{"compound": "monoclinic La4N2STe2", "space_group": "C2/m, no. 12", "system": "holes", "method": "HSE06 + SOC", "Seebeck coefficient at 900 K and a carrier concentration of 1e+18 cm⁻³ [μV/K]": 614, "Seebeck coefficient at 900 K and a carrier concentration of 1e+19 cm⁻³ [μV/K]": 448, "Seebeck coefficient at 900 K and a carrier concentration of 1e+20 cm⁻³ [μV/K]": 259, "Seebeck coefficient at 900 K and a carrier concentration of 1e+21 cm⁻³ [μV/K]": 105}
{"compound": "ZnAs", "space_group": "Pbca", "system": "holes", "method": "r²SCAN + SOC", "remark": "The undoped crystal's own electrons and holes change the coefficient by 10 μV/K or more up to 10¹⁸ per cm³ at 600 K and up to 10¹⁹ at 900 K, and the second set's often at heavier doping and lower temperature too. Those values hang on the gap, and on giving electrons and holes the same relaxation time. r2SCAN usually makes a gap too narrow. HSE06 gives these bands a gap of 0.90 eV", "Seebeck coefficient at 900 K and a carrier concentration of 1e+18 cm⁻³ [μV/K]": 17, "Seebeck coefficient at 900 K and a carrier concentration of 1e+19 cm⁻³ [μV/K]": 330, "Seebeck coefficient at 900 K and a carrier concentration of 1e+20 cm⁻³ [μV/K]": 184, "Seebeck coefficient at 900 K and a carrier concentration of 1e+21 cm⁻³ [μV/K]": 72}
{"compound": "monoclinic CsNa2Cl3·2H2O", "space_group": "C2/c, no. 15", "system": "n-type carriers", "method": "r²SCAN + SOC", "Seebeck coefficient at 900 K and a carrier concentration of 1e+18 cm⁻³ [μV/K]": -528, "Seebeck coefficient at 900 K and a carrier concentration of 1e+19 cm⁻³ [μV/K]": -332, "Seebeck coefficient at 900 K and a carrier concentration of 1e+20 cm⁻³ [μV/K]": -150}
{"compound": "Cd2GeSiP4", "space_group": "I-4", "system": "holes", "method": "HSE06 + SOC", "Seebeck coefficient at 900 K and a carrier concentration of 1e+18 cm⁻³ [μV/K]": 699, "Seebeck coefficient at 900 K and a carrier concentration of 1e+19 cm⁻³ [μV/K]": 502, "Seebeck coefficient at 900 K and a carrier concentration of 1e+20 cm⁻³ [μV/K]": 312, "Seebeck coefficient at 900 K and a carrier concentration of 1e+21 cm⁻³ [μV/K]": 149}